Compound  Space group  System  Theory  Remark  Highest zone-center phonon frequency [cm⁻¹]
rhombohedral H6O2ICl  R3m  (0001)-plane biaxial strain: -3%  optB88-vdW  doubtful: it relaxed to a cell whose proportions differ from the given one's by over 8%; without LO-TO splitting  2821
cubic LiTiRhPb  F-43m  -  AM05  without LO-TO splitting  391
tetragonal ZnSnP2  P-4m2  -  r²SCAN  without LO-TO splitting  336
monoclinic LaSbO4  C2/c  cell parameters taken from LaBiO4  r²SCAN  without LO-TO splitting  676